First-principles data

GGA-PBE gives SnSi7C8 [R3m] a volume per atom of 11.2 Å3/atom.
HSE06@PBE gives Al₂LuLaO₆ [R32] (+1% strain applied along the [0001] axis) a calculated electronic band gap of 7.18 eV.
GGA-PBEsol predicts that MnAl [P4/mmm] (remark: not the ground state) has a volumetric mass density of 5.476 g/cc, a mean NN distance of 2.538 angstrom, a cell length a of 2.787 angstrom, a unit-cell edge length c of 3.198 angstrom and an avg. NN distance at the Al site (12 neighbors) of 2.621 angstrom. Experimentally, MnAl (P4/mmm) has a = 2.77, c = 3.54 Å (τ, tetragonally distorted CsCl type). Experimentally, MnAl (τ (L1_0), P4/mmm) has a density of 5.2 g/cm³.
GGA-PBE predicts that NbTa₃HfC₅ [Imm2] (biaxially strained by +0.75% in the (001) plane) has a cell length a of 3.211 angstrom, a lattice parameter b of 4.544 angstrom, a unit-cell edge length c of 15.88 angstrom, a volumetric mass density of 12.53 g/cc, a mean NN distance of 2.247 angstrom and a d_min(Nb–first shell) of 2.253 angstrom.
GGA-PBEsol predicts that B₂NP [P3m1] has a polycrystalline shear modulus in the Voigt-Reuss-Hill approximation of 190.4 GPa, an E_VRH of 444.1 GPa, a C11 of 458.0 GPa, a C12 of 90.82 GPa, a C13 of 63.00 GPa and a C33 of 664.9 GPa.
GGA-PBEsol gives Hf₂BiNaO₆ [P4mm] (remark: doubtful) a directional harmonic mean hole mass ⟨1/mh*⟩⁻¹ of 1.808 m_e.
HSEsol gives Mo₂S₃Se [P3m1] (uniaxial strain ∥ [1-100]: +3%, transverse dimensions constant) a calculated minimum vertical band gap of 1.706 eV.
RPBE gives VTiSi₂ [Cmmm] a total density of states (TDOS) at EF of 0.673 states/eV per atom.
SevenNet-0 (machine-learned potential) predicts that TaNbO5 [Pmc21] (-1.5% uniaxial strain along [100]) has a strain energy of 2.441 meV per atom and an axial stress under uniaxial loading (tensile positive) of -3.907 GPa.
GGA-PBE gives FeBi₂ScO₆ [R3] (+2% (0001) biaxial strain, out-of-plane dimension fixed) a directional harmonic mean hole mass ⟨1/mh*⟩⁻¹ of 3.061 m_e, a maximum atom-resolved spin moment of 3.925 μB, a strain energy of 8.203 meV per atom and an average in-plane stress (tensile positive) of 4.826 GPa.
PET-OMat-S (machine-learned potential) predicts that Ge3Si3N8 [P-6] (+3% uniaxial strain along [0001]) has a volume per atom of 11.8 Å3/atom.
LDA predicts that NbHf₅N₆ [P-3m1] (+1% (0001) biaxial strain, out-of-plane dimension fixed) has a calculated electronic band gap of 0.00 eV.
PBE0@PBE gives a free-standing 2D crystal of InBiSeTe₂ an E_vac − E_CBM of 4.55 eV.
SevenNet-l3i5 (machine-learned potential) predicts that fcc palladium has a bulk modulus of 166 GPa. In experiments on it, the bulk modulus is 193 GPa (fcc, 298 K, from elastic constants).
r²SCAN predicts that hafnium titanate (HfTiO₄) [P2₁] has an effective mass of electrons of 2.19 m_e.
GGA-PBE gives a sheet of VSe2 (+2% biaxial strain in its plane) (remark: without LO-TO splitting) an ω_max(Γ) of 327 cm^-1.